First-principles data

wurtzite GaN with Mg replacing Ga at the 180° domain wall on (101̄0), IDB* boundary (zigzag), defect carrying charge -1, sheet density of one defect per 99 Å², wall translated with a flat profile
functional: r²SCAN+rVV10
remark: not checked against measurements
barrier for the same area of wall without the defect: 3.439 eV

a vacancy of O at the 180° domain wall on (100) in polar orthorhombic (Pca21) Hf0.5Zr0.5O2, with the tetragonal pattern reversed and the polar layers in register, cations ordered in planes that alternate along c, charge +2, defect at (0.25, 0.25, 0.25) of the non-polar parent's cell, 4-fold O site, one defect per 51 Å² of wall, wall moving with oxygen crossing the cation plane
functional: HSE06 on r²SCAN+rVV10 geometries
remark: not checked against measurements
barrier for the same area of wall without the defect: 0.106 eV

Al in place of Zr at the 180° domain wall on (010) in polar orthorhombic (Pca21) ZrO2, with the tetragonal pattern reversed and the polar layers in register, which is locally Pbca, charge -1, defect at (0, 0, 0) of the non-polar parent's cell, one defect per 54 Å² of wall, wall moving with oxygen crossing the cation plane
functional: r²SCAN on r²SCAN+rVV10 geometries
remark: not checked against measurements
barrier for the same area of wall without the defect: 0.688 eV

protonic defect bonded to O at the (110) 180° domain wall of ferroelectric orthorhombic Hf₀.₅Zr₀.₅O₂ (space group Pca2₁), with the tetragonal pattern reversed and the polar layers in register, cations ordered in planes that alternate along c, charge +1, defect at (0.25, 0.25, 0.25) of the non-polar parent's cell, 4-fold O site, one defect per 74 Å² of wall, wall moving with oxygen crossing the cation plane
functional: LDA on r²SCAN+rVV10 geometries
remark: not checked against measurements; depends on the cell's width
barrier for the same area of wall without the defect: 0.257 eV

wurtzite AlN with Si replacing Al at the 180° domain wall on (101̄0), IDB* boundary (zigzag), defect carrying charge +1, sheet density of one defect per 185 Å², wall translated with a flat profile
functional: LDA on r²SCAN+rVV10 geometries
remark: not checked against measurements
barrier for the same area of wall without the defect: 5.791 eV

N substituting for O at the 180° domain wall on (010) in ferroelectric orthorhombic (Pca2_1) Hf₀.₅Zr₀.₅O₂, unreversed tetragonal mode, in-register polar layers, c-layered cations, q = -1, O site (CN = 4) at nonpolar parent position (0.25, 0.25, 0.25), ADW = 53 Å² per defect, DW motion via intra-tetrahedral O displacement
functional: PBEsol on r²SCAN+rVV10 geometries
remark: not checked against measurements
barrier for the same area of wall without the defect: 0.127 eV

Y in place of Hf at the 180° domain wall on (100) in polar orthorhombic (Pca21) HfO2, with the tetragonal pattern kept and the polar layers in register, charge -1, defect at (0, 0, 0) of the non-polar parent's cell, one defect per 51 Å² of wall, wall moving with oxygen staying in its cation tetrahedron
functional: r²SCAN on r²SCAN+rVV10 geometries
remark: not checked against measurements; depends on the cell's width
barrier for the same area of wall without the defect: 0.321 eV

Fe on the Ti site at the 180° ferroelectric domain wall on the (100) plane in tetragonal BaTiO₃, coherently strained on SrTiO₃, defect in the -1 charge state at (0.5, 0.5, 0.5) of the non-polar reference cell, areal defect density on the wall 1/65 Å⁻², flat-wall migration
functional: PBEsol on r²SCAN+rVV10 geometries
remark: not checked against measurements
barrier for the same area of wall without the defect: 0.307 eV

Ca substituting for Hf at the 180° domain wall on (010) in ferroelectric orthorhombic (Pca2_1) Hf₀.₅Zr₀.₅O₂, with tetragonal displacements inverted across the wall and no slip of the polar layers, giving local Pbca order, alternating cation planes normal to c, charge state -2, defect occupying (0, 0, 0) in reduced coordinates of the nonpolar parent, 53 Å² of wall per defect, wall motion taking oxygen across the cation plane
functional: r²SCAN on r²SCAN+rVV10 geometries
remark: not checked against measurements
barrier for the same area of wall without the defect: 0.774 eV

V_Ga–O_N defect pair at the 180° domain wall on the (101̄0) plane of wurtzite GaN, IDB* (zigzag) domain wall, total defect charge q = -2, defect at x, y, z = (0.333, 0.667, 0) and (-0.333, 0.333, 0) in the non-polar parent phase cell, one per 99 Å² of wall area, no bowing or kinks during wall motion
functional: LDA on r²SCAN+rVV10 geometries
remark: not checked against measurements
barrier for the same area of wall without the defect: 3.459 eV

B in place of Hf at the 180° domain wall on (010) in polar orthorhombic (Pca21) Hf0.5Zr0.5O2, with the tetragonal pattern reversed and the polar layers in register, which is locally Pbca, cations ordered in planes that alternate along c, charge -1, defect at (0, 0, 0) of the non-polar parent's cell, one defect per 53 Å² of wall, wall moving with oxygen crossing the cation plane
functional: LDA on r²SCAN+rVV10 geometries
remark: not checked against measurements
barrier for the same area of wall without the defect: 0.766 eV

F substituting for O at the 180° domain wall on (010) in ferroelectric orthorhombic (Pca2_1) Hf₀.₅Zr₀.₅O₂, Pbca-type DW (tetragonal-mode reversal, no polar-layer shift), alternating (001) cation planes, charge state +1, 4-coordinate O site at (0.25, 0.25, 0.25) of the nonpolar parent, 53 Å² of DW per defect, DW migration with O crossing the cation plane
functional: r²SCAN on r²SCAN+rVV10 geometries
remark: not checked against measurements
barrier for the same area of wall without the defect: 0.774 eV

Y in place of Hf paired with a vacancy of O at the 180° domain wall on (010) in polar orthorhombic (Pca21) Hf0.5Zr0.5O2, with the tetragonal pattern reversed and the polar layers in register, which is locally Pbca, cations ordered in planes that alternate along c, charge +1, defect at (0, 0, 0) and (-0.25, -0.25, 0.25) of the non-polar parent's cell, 3-fold O site, one defect per 53 Å² of wall, wall moving with oxygen crossing the cation plane
functional: r²SCAN on r²SCAN+rVV10 geometries
remark: not checked against measurements
barrier for the same area of wall without the defect: 0.774 eV

paired Al_Hf and V_O at the 180° DW on (010) in o-HfO₂ (Pca2_1), defect complex of charge +1 at (0, 0, 0) and (0.25, -0.25, 0.25) in the paraelectric parent cell, 3-coordinated O site, one per 53 Å² of wall, tetragonal pattern unreversed, polar layers unshifted, oxygen staying within its cation tetrahedron as the wall advances
functional: LDA on r²SCAN+rVV10 geometries
remark: not checked against measurements
barrier for the same area of wall without the defect: 0.191 eV

O in place of N at the 180° domain wall on (21-30) in wurtzite AlN, an IDB* with a kink every 2½ cells, whose step moves those kinks, at +2% biaxial strain across the polar axis, charge +1, one defect per 82 Å² of wall
functional: r²SCAN+rVV10
remark: not checked against measurements
barrier for the same area of wall without the defect: 0.835 eV

Gd substituting for Hf at the 180° domain wall on (100) in ferroelectric orthorhombic (Pca2_1) HfO₂, tetragonal mode preserved across the wall, polar layers in registry, charge state -1, defect at (0.5, 0, 0.5) in the nonpolar parent cell, one defect per 51 Å² of wall, wall motion with O remaining inside its cation tetrahedron
functional: r²SCAN on r²SCAN+rVV10 geometries
remark: not checked against measurements; depends on the cell's width
barrier for the same area of wall without the defect: 0.321 eV

protonic defect bonded to O at the (100) 180° domain wall of ferroelectric orthorhombic HfO₂ (space group Pca2₁), DW type: tetragonal pattern conserved with no polar-layer offset, charge: +1, defect position in nonpolar parent cell: (0.25, 0.75, 0.25), site: 3-fold O, DW area per defect: 51 Å², DW motion: O stays in its cation tetrahedron
functional: LDA on r²SCAN+rVV10 geometries
remark: not checked against measurements; depends on the cell's width
barrier for the same area of wall without the defect: 0.316 eV

paired La_Hf and V_O at the 180° DW on (010) in o-HfO₂ (Pca2_1), defect complex of charge +1 at (0, 0, 0) and (-0.25, -0.25, 0.25) in the paraelectric parent cell, 3-coordinated O site, one per 53 Å² of wall, tetragonal pattern unreversed, polar layers unshifted, oxygen staying within its cation tetrahedron as the wall advances
functional: PBEsol on r²SCAN+rVV10 geometries
remark: not checked against measurements
barrier for the same area of wall without the defect: 0.234 eV

N in place of O at the 180° domain wall on (11-20) in R3c LiNbO3, the Y wall, charge -1, defect at (0.625, 0.875, 0.25) of the non-polar parent's rhombohedral cell, one defect per 82 Å² of wall
functional: r²SCAN on r²SCAN+rVV10 geometries
remark: not checked against measurements
barrier for the same area of wall without the defect: 0.214 eV

wurtzite AlN with a proton bonded to N at its 180° (101̄0) domain wall, IDB* boundary (zigzag), defect carrying charge +1, sheet density of one defect per 185 Å², wall translated with a flat profile
functional: r²SCAN on r²SCAN+rVV10 geometries
remark: not checked against measurements
barrier for the same area of wall without the defect: 6.017 eV

180° domain wall on (213̄0) in wurtzite-type AlN containing a N vacancy, defect of charge +1, one per 82 Å² of domain wall, +2% biaxial strain at right angles to the polar axis, IDB* advancing by moving its pre-existing kinks (one every 2½ cells)
functional: PBEsol on r²SCAN+rVV10 geometries
remark: not checked against measurements
barrier for the same area of wall without the defect: 0.752 eV

La_Hf–V_O defect pair at a 90° head-to-tail domain wall on the (011) plane of ferroelectric Hf₀.₅Zr₀.₅O₂ (Pca21), a twin that exchanges b and c, by the operation (a,c,b), cations ordered in planes that alternate along a, charge +1, defect at (0, 0, 0) and (0.25, -0.25, -0.25) of the non-polar parent's cell, 3-fold O site, one defect per 75 Å² of wall, wall moving with oxygen staying in its cation tetrahedron
functional: r²SCAN+rVV10
remark: not checked against measurements
barrier for the same area of wall without the defect: 0.067 eV

Ce_Hf at the head-to-tail 90° (011) DW in o-HfO₂ (Pca21), twin wall (a,b,c) → (a,c,b), defect of charge 0 at fractional coordinates (0, 0, 0) of the nonpolar parent phase, one per 74 Å² of wall, no oxygen leaves its cation tetrahedron as the wall moves
functional: r²SCAN+rVV10
remark: not checked against measurements
barrier for the same area of wall without the defect: 0.069 eV

Sc in place of Hf at the 180° domain wall on (100) in polar orthorhombic (Pca21) HfO2, with the tetragonal pattern reversed and the polar layers in register, charge -1, defect at (0, 0, 0) of the non-polar parent's cell, one defect per 51 Å² of wall, wall moving with oxygen crossing the cation plane
functional: PBEsol on r²SCAN+rVV10 geometries
remark: not checked against measurements
barrier for the same area of wall without the defect: 0.103 eV

a proton bound to N at the 180° domain wall on (10-10) in wurtzite GaN, the zigzag inversion boundary IDB*, charge +1, one defect per 99 Å² of wall, wall moving held flat
functional: HSE06 on r²SCAN+rVV10 geometries
remark: not checked against measurements
barrier for the same area of wall without the defect: 3.425 eV

a vacancy of O at the 180° domain wall on (100) in polar orthorhombic (Pca21) ZrO2, with the tetragonal pattern reversed and the polar layers in register, charge +2, defect at (0.25, 0.75, 0.25) of the non-polar parent's cell, 3-fold O site, one defect per 51 Å² of wall, wall moving with oxygen crossing the cation plane
functional: PBEsol on r²SCAN+rVV10 geometries
remark: not checked against measurements
barrier for the same area of wall without the defect: 0.086 eV

proton bound to O at the 180° domain wall on (100) in tetragonal PbTiO3, coherently strained on SrTiO₃, defect in the +1 charge state at (0, 0.5, 0.5) of the non-polar reference cell, areal defect density on the wall 1/65 Å⁻², flat-wall migration
functional: r²SCAN+rVV10
remark: not checked against measurements
barrier for the same area of wall without the defect: 0.317 eV

Ta in place of Ti at the 180° domain wall on (100) in tetragonal PbTiO3, with a and b clamped to SrTiO3, charge +1, defect at (0.5, 0.5, 0.5) of the non-polar parent's cell, one defect per 65 Å² of wall, wall moving held flat
functional: r²SCAN on r²SCAN+rVV10 geometries
remark: not checked against measurements
barrier for the same area of wall without the defect: 0.331 eV

wurtzite AlN with Y on an Al site and O on an N site, paired, at the 180° domain wall on (112̄0), inversion domain boundary of armchair type, boundary area per complex 107 Å², charge state +1, constituents at (0.333, 0.667, 0) and (-0.333, 0.333, 0) in the nonpolar reference structure, boundary forced to stay flat as it advances
functional: LDA on r²SCAN+rVV10 geometries
remark: not checked against measurements
barrier for the same area of wall without the defect: 1.946 eV

Sc_Al + V_N complex at the (213̄0)-plane 180° domain wall in wurtzite AlN, kinked IDB*, kink spacing 2½ cells, migrating by kink motion, charge state +1, defect at fractional coordinates (0.333, 0.667, 0) and (0.333, 0.667, -0.5) of the nonpolar parent cell, one defect per 82 Å² of wall
functional: HSE06 on r²SCAN+rVV10 geometries
remark: not checked against measurements
barrier for the same area of wall without the defect: 1.011 eV

magnesium substituted for lithium at the 180° domain wall on the (112̄0) plane of LiNbO₃ (space group R3c), Y wall, defect charge +1, fractional position (0.25, 0.25, 0.25) in the non-polar parent's rhombohedral cell, areal density one defect per 82 Å²
functional: LDA on r²SCAN+rVV10 geometries
remark: not checked against measurements
barrier for the same area of wall without the defect: 0.141 eV

N in place of O at the head-to-tail 90° domain wall on (011) in polar orthorhombic (Pca21) HfO2, a twin that exchanges b and c, by the operation (a,c,b), charge -1, defect at (0.25, 0.75, 0.75) of the non-polar parent's cell, 3-fold O site, one defect per 74 Å² of wall, wall moving with oxygen staying in its cation tetrahedron
functional: r²SCAN+rVV10
remark: not checked against measurements
barrier for the same area of wall without the defect: 0.069 eV